{"compound": "amorphous HfO₂ bearing 6.7 fluorine atoms per square nanometer", "system": "reaction MoO2Cl2 → MoO2Cl* + Cl* (with one of the surface's O pulled off it and onto the Mo in the product's settled form), 1.19 nm² cell", "method": "ωB97M-V//r2SCAN+rVV10", "remark": "not checked against measurements; one patch of a glass that a learned potential made; the slab has a lower form", "reaction energy before product desorption, relative to the separated reactants, with the surface annealed [eV]": -2.03}
{"compound": "bare TiN(100) slab", "system": "reaction [C2H5O]* + Ru(chd)(CO)3 → [C2H5O]Ru(chd)(CO)2* + CO (Ru(chd)(CO)3 = tricarbonyl(1,3-cyclohexadiene)ruthenium) at a full inhibitor layer of ethanol (bound by EtOH → C2H5O* + ½ H2; 6.7 per nm²), less one molecule per cell,, 1.78 nm² cell", "method": "rev-vdW-DF2//r2SCAN+rVV10", "remark": "not checked against measurements; from a constrained structure, not a true saddle", "transition-state energy relative to the separated reactants [eV]": 3.33, "activation barrier from the adsorbed state [eV]": 3.89}
{"compound": "bare Cu(100)", "system": "reaction Ru(tmm)(CO)3 → Ru(tmm)(CO)2* + CO* (Ru(tmm)(CO)3 = tricarbonyl(trimethylenemethane)ruthenium) at a full inhibitor layer of aniline (bound by aniline → C6H6N* + ½ H2; 3.9 per nm²), 1.01 nm² cell, gas at 10 Pa", "method": "transition-state theory on r2SCAN+rVV10", "remark": "not checked against measurements; a surface atom is drawn up, over an unknown barrier; from a constrained structure, not a true saddle; with estimated vibrations", "activation energy of the reaction from the adsorbed state, from the local Arrhenius slope at 250 °C [eV]": 2.56, "log10(ν / s⁻¹) of the reaction out of the adsorbed state at 250 °C": 12.8, "log10(k/s⁻¹) from the adsorbed state at 250 °C": -11.9, "log10 of the backward rate constant (s⁻¹) at 250 °C": 11.2, "log10 of the one-way (forward) rate per site in s⁻¹ at 250 °C, with no reverse reaction": -20.3}
{"compound": "amorphous SiO₂ surface with an OH density of 4.1 nm⁻²", "system": "H2 adsorbed on a full inhibitor layer of (dimethylamino)dimethyl(octyl)silane (bound by SiMe2(nOct)(NMe2) + H* → SiC10H23* + C2H7N; 2.8 per nm²), 1.45 nm² cell, gas at 10 Pa", "method": "transition-state theory on HSE06-D3(BJ)//r2SCAN+rVV10", "remark": "r2SCAN+rVV10 missed its lab check on layers' densities and losses; one patch of a glass that a learned potential made; the reference surface relaxed to a lower form; the slab has a lower form", "lg θ_eq for molecular adsorption at 250 °C, with no reactions considered": -8.9}
{"compound": "clean tungsten (110) surface", "system": "reaction [C4H10O3P]H* + MoF6 → [C4H10O3P]MoF5* + HF at a full inhibitor layer of butylphosphonic acid (bound by BuPO3H2 → PC4H10O3* + ½ H2; 5.4 per nm²), 1.48 nm² cell", "method": "rev-vdW-DF2//r2SCAN+rVV10", "remark": "not checked against measurements; an unconfirmed saddle; its electronic state is in doubt; the adsorbed precursor is ionized, so this holds only at about one per cell", "activation barrier from the adsorbed state [eV]": 1.28}
{"compound": "clean ruthenium (0001) surface", "system": "reaction MoO2(acac)2 → C10H13MoO6* + H* (by C-H scission; MoO2(acac)2 = bis(acetylacetonato)dioxomolybdenum), 1.57 nm² cell", "method": "r2SCAN+rVV10", "remark": "this method missed its lab check on barriers; a structure isn't fully relaxed", "transition-state energy relative to the separated reactants [eV]": -3.76}